Al2 Co1 Cu1 (space group P4/mmm) by DFT-PBEsol -> bulk modulus K 162 GPa
ordered Ga₀.₇₅Al₀.₂₅P₀.₂₅Sb₀.₇₅ (space group Amm2) by DFT (r2SCAN) -> mass density 4.901 g cm⁻³, mean NN distance 2.527 angstrom, unit-cell edge length a 4.230 angstrom, b lattice parameter 8.460 angstrom, lattice parameter c 11.97 angstrom, average of the 4 shortest interatomic distances from the Sb site 2.634 angstrom
As1 Bi1 Fr4 Sb4 (space group Fmm2) by DFT (r2SCAN) -> ΔHf -0.46 eV per atom
Mo2 Nb1 Re1 Se8 (space group Pmm2) by TM -> density of states within about 0.4 eV of the Fermi energy 0.428 states/eV per atom
ordered Hf₀.₅Ti₁.₅Zn (space group P4mm), on the lattice of HfTi3Cu2 by DFT (r2SCAN) -> mean NN distance 2.720 angstrom, mean distance between the Zn site and its first-shell neighbors 2.849 angstrom
As1 Ga1 S1 Se3 (space group P1) by DFT-PBEsol -> V/N 25.2 A^3/atom
C5 Mo1 Nb2 W2 (space group P3m1) by DFT (r2SCAN) -> density of states within about 0.2 eV of the Fermi energy 0.407 states/eV per atom
C5 Mo2 Si3 (space group R3m), -1.5% uniaxial strain along [0001], other dimensions held by DFT (r2SCAN) -> density of states within about 0.2 eV of the Fermi energy 0.299 states/eV per atom, total energy per atom referenced to zero strain 3.862 meV per atom, σ (uniaxial, tension positive) -7.313 GPa
ordered K₀.₅Na₀.₅Mg₀.₇₅Zn₀.₂₅P (space group Fmm2) by mBEEF (remark: doubtful) -> harmonic mean of the directional hole effective masses 0.787 m₀
V2CGa (space group R-3m) by DFT (r2SCAN) -> V/N 11.9 A^3/atom
Cr1 Mn2 Pt1 (space group P4/mmm) by DFT (r2SCAN) (remark: doubtful: it relaxed to a cell whose proportions differ from the given one's by over 8%) -> net magnetic moment μ 3.06 Bohr magnetons per atom
Na1 O6 Sc1 Ti2 (space group R3) by DFT-PBEsol -> direction-averaged optical dielectric constant 5.698, directionally averaged long-wavelength refractive index 2.387, signed birefringence (nε − nω) -0.139